{"compound": "ilmenite TiCdO3", "space_group": "#148", "method": "vdW-DF3-opt2", "net spin moment [μB/atom]": 0.00}
{"compound": "Cu2S", "space_group": "#63", "method": "HSE06", "net spin moment [μB/atom]": 0.00}
{"compound": "Zr2N2Se", "space_group": "#164", "method": "r2SCAN+rVV10", "net spin moment [μB/atom]": 0.00}
{"compound": "TaTiH4", "space_group": "#59", "method": "r²SCAN", "net spin moment [μB/atom]": 0.00}
{"compound": "AsTe", "space_group": "#166", "method": "r2SCAN+rVV10", "net spin moment [μB/atom]": 0.00}
{"compound": "Pt2Sc5Sb", "space_group": "#140", "method": "r²SCAN", "net spin moment [μB/atom]": 0.00}
{"compound": "Cu2Th9P2O16", "space_group": "R-3m", "method": "r²SCAN", "net spin moment [μB/atom]": 0.00}
{"compound": "Tl2MgBr4", "space_group": "I4/mmm", "method": "r2SCAN+rVV10", "net spin moment [μB/atom]": 0.00}
{"compound": "BiZn4K4P3", "space_group": "#25", "method": "r²SCAN", "net spin moment [μB/atom]": 0.00}
{"compound": "PdBrF", "space_group": "#156", "method": "rev-vdW-DF2", "net spin moment [μB/atom]": 0.00}
{"compound": "LiSn2As2", "space_group": "R-3m", "method": "r2SCAN+rVV10", "net spin moment [μB/atom]": 0.00}
{"compound": "GeAs", "space_group": "#194", "method": "r2SCAN+rVV10", "net spin moment [μB/atom]": 0.00}
{"compound": "Cu2Ca3O4Cl2", "space_group": "#139", "method": "optB86b-vdW", "net spin moment [μB/atom]": 0.00}
{"compound": "Ga2SrTe4", "space_group": "#82", "method": "r2SCAN+rVV10", "net spin moment [μB/atom]": 0.00}
{"compound": "ZrHfSiBr2", "space_group": "#156", "method": "r2SCAN+rVV10", "net spin moment [μB/atom]": 0.00}
{"compound": "Au2Cs2Cl5", "space_group": "#65", "method": "rev-vdW-DF2", "net spin moment [μB/atom]": 0.00}
{"compound": "CoYBN", "space_group": "#129", "method": "r²SCAN", "net spin moment [μB/atom]": 0.00}
{"compound": "K3Si3B2O10Cl", "space_group": "#1", "method": "r²SCAN", "net spin moment [μB/atom]": 0.00}
{"compound": "RhMgH", "space_group": "#123", "method": "r2SCAN+rVV10", "net spin moment [μB/atom]": 0.00}
{"compound": "Al3Li2O4N", "space_group": "#36", "method": "r²SCAN", "net spin moment [μB/atom]": 0.00}
{"compound": "AgTe2", "space_group": "#5", "method": "r²SCAN", "net spin moment [μB/atom]": 0.00}
{"compound": "IrSrSi", "space_group": "#198", "method": "r²SCAN", "net spin moment [μB/atom]": 0.00}
{"compound": "In6Hg2Ba", "space_group": "#123", "method": "r2SCAN+rVV10", "net spin moment [μB/atom]": 0.00}
{"compound": "NbY4Te5", "space_group": "#87", "method": "r²SCAN", "net spin moment [μB/atom]": 0.00}
{"compound": "RuPS", "space_group": "#14", "method": "r²SCAN", "net spin moment [μB/atom]": 0.00}
{"compound": "D022 Al3Ti", "method": "PBEsol", "net spin moment [μB/atom]": 0.00}
{"compound": "AlMoSi", "space_group": "#43", "method": "r²SCAN", "net spin moment [μB/atom]": 0.00}
{"compound": "ScZn2NaS4", "space_group": "#164", "method": "r²SCAN", "net spin moment [μB/atom]": 0.00}
{"compound": "RuTh2Si3", "space_group": "#44", "method": "r2SCAN+rVV10", "net spin moment [μB/atom]": 0.00}
{"compound": "BiCdCs", "space_group": "#194", "method": "r2SCAN+rVV10", "net spin moment [μB/atom]": 0.00}
{"compound": "Sc2Ba3As2O5", "space_group": "#12", "method": "r²SCAN", "net spin moment [μB/atom]": 0.00}
{"compound": "Zn11Y3", "space_group": "#71", "method": "r²SCAN", "net spin moment [μB/atom]": 0.00}